{"compound": "ordered Ge0.25Si0.75", "space_group": "R-3", "system": "+1% [0001] uniaxial strain", "method": "SCAN", "calculated band gap [eV]": 0.00}
{"compound": "Tl2Pb2S3", "space_group": "C2/m", "system": "+1% (001) biaxial strain", "method": "vdW-DF-cx", "V/N [Å³/atom]": 28.4}
{"compound": "CsRbTe", "space_group": "P4/nmm", "system": "-3% (001) biaxial strain", "method": "r2SCAN", "cell length a [angstrom]": 6.001, "lattice parameter c [angstrom]": 9.008, "crystal density [g/cm3]": 3.542, "average nearest-neighbor distance [angstrom]": 3.729, "shortest Rb nearest-neighbour distance [angstrom]": 3.682, "longest center-to-vertex distance in the Rb coordination polyhedron [angstrom]": 3.682}
{"compound": "Ca2YS3", "space_group": "P-3m1", "method": "PET-OMat-S (machine-learned potential)", "bulk modulus K [GPa]": 68}
{"compound": "Hg6S3Se2Te", "space_group": "P3m1", "method": "PBEsol", "E_f [eV/atom]": -0.17}
{"compound": "MgHg3S2Te2", "space_group": "R3m", "method": "optB88-vdW", "minimum optical phonon frequency ω_min at the Γ point (imaginary modes negative) [1/cm]": 14.65}
{"compound": "LiAgS", "space_group": "Cmme", "method": "PBEsol", "minimum optical phonon frequency ω_min at the Γ point (imaginary modes negative) [1/cm]": 45.76, "mean high-frequency relative permittivity": 5.938, "direction-averaged n(0)": 2.437}
{"compound": "La2Ni3Ge", "space_group": "P-6m2", "method": "HSE06", "N(E) within ~0.2 eV of E_F [states/eV per atom]": 0.430}
{"compound": "FeNi2MgN", "space_group": "P4/mmm", "method": "PBEsol", "minimum optical phonon frequency ω_min at the Γ point (imaginary modes negative) [1/cm]": 149.6}
{"compound": "Al3P2As", "space_group": "Cm", "method": "MACE-MPA-0 (machine-learned potential)", "E_f [eV/atom]": -0.58}
{"compound": "In2Al2P3Sb", "space_group": "Amm2", "method": "PBEsol", "calculated band gap [eV]": 0.55}
{"compound": "ZrNb2WP4", "space_group": "Pmm2", "method": "PBEsol", "calculated band gap [eV]": 0.00}